Calculated properties

compound & symmetry & system & functional & result \\
\hline
tetragonal WSi2 & I4/mmm & -2.4% uniaxial strain along [110] & PET-OMAD-S (machine-learned potential) & energy relative to the unstrained cell 10.64 meV/atom; uniaxial stress, positive in tension -10.84 GPa \\
ordered Ge$_{1.5}$Sn$_{1.5}$N$_{4}$ & P$\bar{6}$ & +2.4% biaxial strain parallel to (0001) & PBE & energy relative to the unstrained cell 12.50 meV/atom; mean in-plane stress, positive in tension 5.856 GPa \\
InGaAlP$_{3}$ & Cm & -0.75% biaxial strain parallel to (100) & GFN1-xTB (tight binding) & energy relative to the unstrained cell 1.126 meV/atom; mean in-plane stress, positive in tension -1.028 GPa \\
ordered Sn$_{0.5}$Ge$_{0.25}$Si$_{0.25}$O$_{2}$ & C2 & +3% [100] uniaxial strain, lateral dimensions fixed & MACE-MPA-0 (machine-learned potential) & energy relative to the unstrained cell 1.553 meV/atom; uniaxial stress, positive in tension 0.932 GPa \\
SrLaGaO$_{4}$ & I4mm & +0.75% biaxial strain parallel to (110) & PBE+D3 & energy relative to the unstrained cell 1.143 meV/atom; mean in-plane stress, positive in tension 1.977 GPa \\
ordered Hf$_{0.25}$Ti$_{0.75}$O$_{2}$ & Cm & sheared by +4.5% between the [100] and [010] axes & GFN1-xTB (tight binding) & energy relative to the unstrained cell 2.441 meV/atom; shear stress 1.600 GPa \\
Zn$_{3}$S$_{2}$Se & P3m1 & -4.5% biaxial (0001) strain at constant perpendicular cell length & PET-MAD-S 1.6 (machine-learned potential) & energy relative to the unstrained cell 48.69 meV/atom; mean in-plane stress, positive in tension -9.241 GPa \\
WCrGe$_{2}$Si$_{2}$ & Amm2 & +1% biaxial strain parallel to (100) & LDA & energy relative to the unstrained cell 4.026 meV/atom; mean in-plane stress, positive in tension 4.734 GPa \\
BaSrTi2O6 & P4/mmm & -2% biaxial strain in the (110) plane & rigid-ion Morse (force field) & energy relative to the unstrained cell 11.38 meV/atom; mean in-plane stress, positive in tension -7.544 GPa \\
rutile HfO2 & P42/mnm & -1% uniaxial strain along [100] & WC & energy relative to the unstrained cell 0.536 meV/atom; uniaxial stress, positive in tension -1.270 GPa \\
zinc blende CdS & - & -0.5% biaxial strain parallel to (110) & PBEsol & energy relative to the unstrained cell 0.488 meV/atom; mean in-plane stress, positive in tension -0.448 GPa \\
ordered Zr$_{0.5}$Ti$_{0.5}$SnS$_{4}$ & C2/m & -3.6% biaxial strain parallel to (001) & PET-OMAD-S (machine-learned potential) & energy relative to the unstrained cell 19.27 meV/atom; mean in-plane stress, positive in tension -4.233 GPa \\